Simulation summary

crystal  symmetry  system  functional  remark  result
RuCuAl$_2$  Fm-3m  (110) surface plane, 10.5 Å film  rev-vdW-DF2  -  density of states within about 0.2 eV of the Fermi level 0.420 states/eV per atom
BaCa$_3$Pd  -  (10-10) film, about 14 Å thick (on the ordered crystal's own axes), with Eu for the outermost Ba  hybrid DFT (HSE06)  -  density of states within about 0.2 eV of the Fermi level 0.644 states/eV per atom; spin polarisation near the Fermi level 11.58 %; largest spin moment on one atom 7.200 μB
InSnBi  P3m1  (11-20) surface, 6.8 Å film  hybrid DFT (HSE06)  doubtful  density of states within about 0.2 eV of the Fermi level 0.258 states/eV per atom
CoNiGe$_2$  Pmn2$_1$  -  DFT (r2SCAN)  -  density of states within about 0.2 eV of the Fermi level 0.320 states/eV per atom